Simulation summary

Hf0.25Zr0.75O2 (Pca2₁), cell relaxed to zero stress, single Zr24Hf8O64 SQS, all units switched together via the tetragonal structure; r2SCAN+rVV10; volume per cation site (at the transition state): 33.76 Å³; theoretical band gap (at the transition state): 4.75 eV
electron-impact fragmentation of BH(AsH3) gas into the cation B(AsH3)⁺ and the atomic anion H⁻; ωB97M-V//ωB97X-D3(BJ) (remark: not checked against measurements; a ground state's spin is unsure; a species has a lower, rearranged form; the neutral has a lower form); thermochemical threshold energy at 0 K: 9.39 eV
non-crystalline Ga-Zn oxide of metal composition Ga:Zn = 5:1, Ga atom (bonded to 4 O; 3.49 Å from the defect) at an O vacancy holding one H (charge +1; as H on metal; the missing O was bonded to 3 Ga; nearest metals Ga at 1.7 Å, Ga at 1.8 Å, Ga at 2.2 Å, Ga at 3.5 Å and Ga at 3.5 Å); r²SCAN (remark: not checked against measurements; a learned potential made the glass; without the cell's charged background, about 0.2 eV higher per unit of positive charge; with the core hole its sign may differ); initial-state Ga 1s binding-energy shift (relative to its element's mean in the defect-free film): 0.48 eV; initial-state Ga 1s binding-energy shift (relative to the same atom without the defect): 0.14 eV
HexSH adsorbed on α-cristobalite SiO2(101) with 2.4 OSiMe3 and 2.4 OH per nm², molecular adsorption, coverage 0.61 nm⁻²; RPBE-D3//r2SCAN+rVV10 (remark: not checked against measurements; one of several forms of this termination); adsorption energy (negative if bound): -0.59 eV
SnF4(001), reaction Sn(hfac)* + 3 F* → Sn vacancy + SnF3(hfac)(g) at a top Sn atom (originally bonded to 6 F), 1.65 nm² slab cell; rev-vdW-DF2//r2SCAN+rVV10 (remark: not checked against measurements); desorption energy of the etch product: 3.05 eV
tantalum (Ta) (Im-3m), randomly located boron interstitial defects (B_i), c = 12.0/100 per lattice site, no phonons, direction-averaged; LDA + Kubo-Greenwood on PBEsol geometries (remark: not checked against measurements); residual resistivity: 59.3 μΩ cm; residual resistivity per defect concentration: 4.9 μΩ cm per % of sites
reaction Mo(CH3C(CH2)(CH3)N)((CH3)3CN)(N(CH3)2)2* → Mo((CH3)3CN)(N(CH3)2)2* + CH3C(CH2)(CH3)N* on Mo(110); RPBE//rev-vdW-DF2 (remark: this method puts whole depositions too far uphill); reaction energy (each species adsorbed separately): -2.29 eV
monoclinic hafnium oxide, Hg-on-Hf substitution (Hg_Hf), μ_tot(q = -3) = 1 μB, μ_tot(q = -4) = 0 μB, q = -4 in a metastable atomic configuration; r²SCAN (remark: one charge is never the lowest (negative U); one vibration describes it poorly; from an extrapolated curve; such values missed their lab check); Huang Rhys factor (charge -4, from the geometry of charge -3): 74
gas-phase EI fragmentation pathway SiFClI + e⁻ → SiClI + F⁺ + 2e⁻; ωB97M-V//ωB97X-D3(BJ) (remark: not checked against measurements); thermochemical threshold energy at 0 K: 21.98 eV
otherwise H-saturated Ge(110), reaction P(SiH3)3(g) → P(SiH3)2* + SiH3* (dissociative adsorption) at two bonded surface atoms (bare Ge and bare Ge), in-plane supercell area 1.36 nm²; transition-state theory on HSE06-D3(BJ)//r2SCAN+rVV10 (remark: r2SCAN+rVV10 missed its lab check on barriers); log10 of the rate constant of crossing the barrier in s⁻¹ (from the adsorbed state, 300 °C): 9.4; log10 of the rate constant of crossing the barrier in s⁻¹ (from the adsorbed state, 400 °C): 9.8; log10 of the rate constant of crossing the barrier in s⁻¹ (from the adsorbed state, 500 °C): 10.2
amorphous In-Zn oxide (In:Zn = 1:3), O atom (neighbours Zn at 1.88 Å (which has 3 O), Zn at 1.94 Å (3 O), Zn at 1.94 Å (4 O), Zn at 2.07 Å (5 O); 2.75 Å from the defect) at an O vacancy holding one H (charge +1; as H on metal; the missing O was bonded to 2 In and 1 Zn; nearest metals Zn at 1.8 Å, In at 2.1 Å, Zn at 2.7 Å, In at 2.7 Å and Zn at 2.9 Å); HSE06 on r2SCAN geometries (remark: such values missed their lab check; a learned potential made the glass; includes a lasting rearrangement of the glass); quadrupole coupling C_Q of ¹⁷O: 3.29 MHz; field-gradient asymmetry η: 0.46
ScFeB4 (Pbam), r2SCAN structure, axes c < a < b; PBEsol + Boltzmann transport with a constant mean free path (remark: the same calculation in r2SCAN missed its lab check; a component's sign depends on the scattering that is assumed); ordinary weak-field Hall coefficient at 295 K (negative if electron-like) (field along a): -3.87 ×10⁻¹⁰ m³/C; ordinary weak-field Hall coefficient at 295 K (negative if electron-like) (field along b): -1.29 ×10⁻¹⁰ m³/C; ordinary weak-field Hall coefficient at 295 K (negative if electron-like) (field along c): -4.86 ×10⁻¹⁰ m³/C; ordinary weak-field Hall coefficient at 295 K (negative if electron-like) (averaged over directions): -3.34 ×10⁻¹⁰ m³/C
amorphous Al2O3 film surface with an areal OH density of 7.2/nm², tetrakis(dimethylamido)hafnium adsorbed on a full inhibitor layer of aniline (bound by aniline + OH* → C6H6N* + H2O; 4.5 per nm²), less one molecule per cell,, in-plane cell area 1.11 nm²; r2SCAN+rVV10 (remark: one patch of a glass that a learned potential made; the slab has a lower form); shortest distance from the molecule's Hf to an inhibitor's C: 3.83 Å; height of the precursor's Hf above the undisturbed layer's top heavy atom: 2.4 Å; net Bader charge of the adsorbed molecule: -0.01 e
sphalerite-structure Al0.67Sc0.33N:Lu (2.08 at.% of cations), σ = 0, single SQS configuration, Al31Sc16LuN48; LDA (remark: not checked against measurements); lattice constant a: 4.510 Å
gaseous SeCl(OEt)⁻, doublet, anion of: chloro(ethoxo)selenium; ωB97X-D3(BJ); Se-Cl distance: 2.624 Å; Se-O distance: 1.872 Å; Cl-Se-O angle: 162 degrees
a-In–Ga–Zn–O with cation ratio In:Ga:Zn = 2:1:2, In atom (with a share of the trapped electrons; neighbours O at 2.15, 2.18 and 2.46 Å; nearest metal In at 2.81 Å; 2.0 Å from the defect) at an O vacancy (charge 0; the missing O was bonded to 2 In and 2 Zn; nearest metals In at 2.0 Å, In at 2.2 Å, Zn at 2.6 Å, Zn at 3.1 Å and In at 3.7 Å); HSE06 on r2SCAN geometries (remark: such values missed their lab check, which had only other elements; a learned potential made the glass; it may ionize in a larger cell); quadrupole coupling C_Q of ¹¹⁵In: -394 MHz; field-gradient asymmetry η: 0.59